DFT results

crystal, symmetry, case, method, remark, result
BiSbSTe2, -, "sheet, two layers, parallel, Te over S", r²SCAN+rVV10, doubtful, ionization energy 6.21 eV
HfZrSO, "P-6m2, #187", superlattice period 2 + 2, DFT-PBE, -, formation energy -1.85 eV/atom
Bi2Te2Se, -, "freestanding sheet, parallel bilayer, Te-on-Te stacking", rSCAN, -, theoretical band gap 0.94 eV
FeCoSb2PS, "Pm, #6", superlattice period 1 + 1, DFT (LDA), -, volume 16.0 Å³/atom
Cd2MnNiO4, "P3m1, #156", superlattice period 1 + 1, DFT-PBE, not the ground state, net magnetic moment 0.84 μB/atom
Mn6Hg2CN, P4/mmm, -, DFT-PBE, doubtful, largest spin moment on one atom 3.201 μB
ZrTaCN, P4/mmm, -, DFT-PBEsol, -, formation energy -1.25 eV/atom
HfTiNb2C2N2, "P3m1, #156", superlattice period 1 + 1, DFT (LDA), -, formation energy -1.28 eV/atom
CdZn3SeSTe2, "P3m1, #156", superlattice period 1 + 1, PET-OMat-S+D3(BJ) (machine-learned potential), -, bulk modulus 51 GPa
MnFeCo2, Immm, -, DFT (LDA), -, net magnetic moment 2.04 μB/atom
GaSe, -, "sheet, two layers, turned 180°, Se over Ga", PBE+D3(BJ), -, lattice constant a 3.770 Å; mean distance to the nearest neighbour 2.460 Å; height between the outermost atoms 12.79 Å; spacing of the two layers' centres 7.986 Å
MoSeTe, -, sheet, DFT (LDA), doubtful, ionization energy 5.61 eV